DFT-PBEsol predicts that B3P2Sb (space group P3m1, No. 156) (+1% (0001) biaxial strain) has a lowest ω_opt(Γ) (< 0 if imaginary) of 122.4 cm⁻¹, a lattice thermal conductivity (κxx + κyy + κzz)/3 at 300 K of 129.5 W m-1 K-1, a phonon thermal conductivity κph in the plane normal to c at 300 K of 158.9 W m-1 K-1, a κL,c(300 K) of 70.59 W m-1 K-1 and an average κL at 300 K (isotopically pure) of 148.0 W m-1 K-1.